First-principles data

DD-r²SCAN predicts that ruthenium in an interstitial position in monoclinic HfO2 (net magnetization 2 μB (q = +2), 1 μB (q = +1)) (remark: the spin is unsure; such values missed their lab check) has a vertical emission energy for radiative capture of an electron by the defect in charge state +2 of 2.48 eV and a vertical optical transition energy for electron ionization at q = +1 of 4.29 eV.
DFT-r2SCAN predicts that manganese at the hafnium position in ordered Hf0.5Zr0.5O2 in Pc (net magnetization 3 μB (q = 0), 4 μB (q = -1)) (remark: the host also self-traps holes; such energies were too low in their lab check) has a vertical PL energy, valence band hole captured by the defect at q = -1 of 0.42 eV and a vertical photoionisation energy for hole release from charge state 0 of 3.03 eV.
DD-r²SCAN predicts that Mo on Zr's site in monoclinic ZrO2 in P21/c (net spin 0 μB at charge +2 and 1 μB at charge +1) (remark: the host also self-traps holes; such values missed their lab check) has a vertical PL energy, valence band hole captured by the defect at q = +1 of 1.43 eV and a vertical photoionisation energy for hole release from charge state +2 of 3.36 eV.
DFT-HSE06 gives B on Ga's site next to a vacancy of Ga in wurtzite GaN in P63mc (net spin 2 μB at charge +1 and 3 μB at charge 0) (remark: the same atoms are lower as another defect; may be a broken-symmetry spin state; the spin is unsure; such energies were too low in their lab check) a vertical emission energy for radiative capture of an electron by the defect in charge state +1 of 2.06 eV, a vertical optical transition energy for electron ionization at q = 0 of 2.98 eV, a vertical PL energy, valence band hole captured by the defect at q = 0 of 0.24 eV and a vertical photoionisation energy for hole release from charge state +1 of 1.15 eV.
DD-r²SCAN gives a substitutional rhenium dopant in Si (net magnetization 2 μB (q = +1), 1 μB (q = 0)) (remark: such values missed their lab check) a vertical emission energy for radiative capture of an electron by the defect in charge state +1 of 1.05 eV and a vertical photoionisation energy for hole release from charge state +1 of 0.10 eV.
DD-r²SCAN gives Tc on Ga's site in β-Ga2O3 in C2/m (on the Ga site with 6 O neighbours at a mean 2.00 Å, net spin 1 μB at charge +3 and 2 μB at charge +2, in a metastable form at charge +3) (remark: such values missed their lab check) a vertical emission energy for radiative capture of an electron by the defect in charge state +3 of 3.88 eV.
DD-r²SCAN predicts that copper at the indium position in bixbyite In2O3 (In sublattice position coordinated by 6 O atoms, mean separation 2.19 Å, total spin magnetization 2 μB (charge state 0), 1 μB (charge state -1), metastable state of the 0 defect) (remark: the host also self-traps holes; such values missed their lab check) has a vertical PL energy, valence band hole captured by the defect at q = -1 of 0.90 eV and a vertical photoionisation energy for hole release from charge state 0 of 2.90 eV.
DFT-r2SCAN predicts that hydrogen in an interstitial position in diamond (C) (net magnetization 0 μB (q = +1), 1 μB (q = 0)) (remark: such energies were too low in their lab check) has a vertical emission energy for radiative capture of an electron by the defect in charge state +1 of 2.67 eV, a vertical optical transition energy for electron ionization at q = 0 of 3.55 eV, a vertical PL energy, valence band hole captured by the defect at q = 0 of 0.81 eV and a vertical photoionisation energy for hole release from charge state +1 of 1.68 eV.
DFT-r2SCAN gives interstitial N in InGaZnO4 in P2/m (with its cations ordered, net spin 1 μB at charge +2 and 2 μB at charge +1, in a metastable form at charge +2) (remark: one charge is never the lowest (negative U); one charge would lose its carrier to a band; such energies were too low in their lab check) a vertical emission energy for radiative capture of an electron by the defect in charge state +2 of 0.13 eV and a vertical photoionisation energy for hole release from charge state +2 of 1.66 eV.
HISS gives rhodium in an interstitial position in 4H-SiC in P6_3mc (net magnetization 1 μB (q = 0), 0 μB (q = -1)) (remark: such values missed their lab check) a vertical emission energy for radiative capture of an electron by the defect in charge state 0 of 0.98 eV, a vertical optical transition energy for electron ionization at q = -1 of 2.49 eV, a vertical PL energy, valence band hole captured by the defect at q = -1 of 1.19 eV and a vertical photoionisation energy for hole release from charge state 0 of 2.70 eV.
DFT-r2SCAN predicts that yttrium at the silicon position in alpha-quartz SiO2 (net magnetization 2 μB (q = +1), 1 μB (q = 0)) (remark: it has rearranged away from the named sites; the same atoms are lower as another defect; such energies were too low in their lab check) has a vertical emission energy for radiative capture of an electron by the defect in charge state +1 of 5.16 eV and a vertical photoionisation energy for hole release from charge state +1 of 1.44 eV.
DFT-HSE06 gives a vacancy of P in zinc-blende InP in F-43m (net spin 1 μB at charge +2 and 0 μB at charge +1) (remark: one charge is never the lowest (negative U); such energies were too low in their lab check) a vertical emission energy for radiative capture of an electron by the defect in charge state +2 of 0.59 eV and a vertical photoionisation energy for hole release from charge state +2 of 0.76 eV.
DD-r²SCAN predicts that interstitial Au in beta-Si3N4 in P63/m (net spin 0 μB at charge +1 and 1 μB at charge 0) (remark: such values missed their lab check) has a vertical emission energy for radiative capture of an electron by the defect in charge state +1 of 2.07 eV, a vertical optical transition energy for electron ionization at q = 0 of 4.03 eV, a vertical PL energy, valence band hole captured by the defect at q = 0 of 2.92 eV and a vertical photoionisation energy for hole release from charge state +1 of 4.88 eV.
DFT-HSE06 gives a defect pair of gallium at the silicon position and a silicon vacancy defect in zinc-blende Si0.5Ge0.5 (atomically ordered alloy, net magnetization 1 μB/cell (q = 0), 0 μB/cell (q = -1)) (remark: the same atoms are lower as another defect; the spin is unsure; may be a broken-symmetry spin state; such energies were too low in their lab check) a vertical emission energy for radiative capture of an electron by the defect in charge state 0 of 0.68 eV, a vertical optical transition energy for electron ionization at q = -1 of 0.88 eV, a vertical PL energy, valence band hole captured by the defect at q = -1 of 0.21 eV and a vertical photoionisation energy for hole release from charge state 0 of 0.41 eV.
DD-r²SCAN gives a lanthanum vacancy defect in hexagonal La2O3 (spin magnetic moments of 0 and 1 μB in charge states -1 and -2, respectively, metastable in charge state -2) (remark: a lower electronic state was found; one charge is never the lowest (negative U); such values missed their lab check) a vertical emission energy for radiative capture of an electron by the defect in charge state -1 of 0.07 eV.